crystal & system & theory & remark & result \\
\hline
the reaction SiHCl2* → SiHCl* + Cl* on W(110) & - & RPBE//rev-vdW-DF2 & the saddle is mainly another motion than the bond's breaking & activation barrier from the adsorbed reactant 0.03 eV \\
aqueous cleavage of the Si-As bond of SiH2(OH)-AsH2 (a cluster model of arsenic-doped silicon) by water & direct pathway with no adduct intermediate, in pure water, 3 extra water molecules treated explicitly & PBE0-D3(BJ)/SMD//B3LYP-D4 & this method missed its lab check; in ωB97M-V/SMD it lies below a neighboring minimum, so is no barrier from that side & Gibbs energy of the second transition state relative to the separated reactants (H transfer, 25 °C) 43.6 kJ/mol \\
gaseous ZnF(acac) & name: (acetylacetonato)fluorozinc & binary-encounter-Bethe (BEB) theory on Hartree-Fock orbitals with an ωB97M-V threshold & not checked against measurements & total electron-impact ionization cross section at 10 eV 0.104 Å²; total electron-impact ionization cross section at 12 eV 0.399 Å²; total electron-impact ionization cross section at 15 eV 1.08 Å²; total electron-impact ionization cross section at 20 eV 3.78 Å²; total electron-impact ionization cross section at 30 eV 8.74 Å²; total electron-impact ionization cross section at 50 eV 13.8 Å² \\
CoCl⁻ formation through loss of neutral CO in DEA to gaseous CoCl(CO) & - & B2GP-PLYP-D3(BJ)//ωB97X-D3(BJ) & not checked against measurements & thermochemical threshold energy at 0 K 0.96 eV \\
amorphous In-Ga-Zn oxide (In:Ga:Zn = 1:2:1) & Ga atom (bonded to 4 O at 1.81 to 1.91 Å), defect-free, quenched sample 1 & LAK on r2SCAN geometries & such values missed their lab check; a learned potential made the glass & quadrupole coupling C_Q of ⁷¹Ga 29.5 MHz \\
wurtzite AlN(0001) capacitor with B-terminated TiB2(0001) electrodes under short-circuit boundary conditions & single-domain film of 8 cation layers, abrupt interfaces, AlB2-type TiB2 coherently strained to the film & PBEsol with a finer k-mesh on r2SCAN+rVV10 geometries & the same calculation in HSE06 missed its lab check & electron barrier (interface that the polarization points away from) 1.65 eV; electron barrier (interface that the polarization points toward) 2.88 eV; hole barrier (interface that the polarization points away from) 2.60 eV; hole barrier (interface that the polarization points toward) 1.38 eV \\
SiGe (F-43m) with C on 6.25% of the Ge sites (1.5×10²¹ cm⁻³) & ordered alloy, periodic array of neutral dopants, at the undoped r2SCAN lattice & r²SCAN & not checked against measurements & mean linear lattice strain if the cell were freed -1.341 %; linear lattice strain per dopant density -9.15 Å³; calculated change in the band gap from the dopants' lattice strain alone -0.062 eV \\
amorphous InGaZnO4 (cooled at 3 K/ps) & O atom (bonded to 2 In and 1 Zn; 3.36 Å from the defect) at an O vacancy holding one H (charge +1; as H on metal; the missing O was bonded to 1 In, 1 Ga and 2 Zn; nearest metals Zn at 1.8 Å, In at 2.2 Å, Zn at 2.3 Å, Zn at 3.0 Å and Ga at 3.1 Å) & r²SCAN & such values missed their lab check; a learned potential made the glass & quadrupole coupling C_Q of ¹⁷O 4.35 MHz; field-gradient asymmetry η 0.47 \\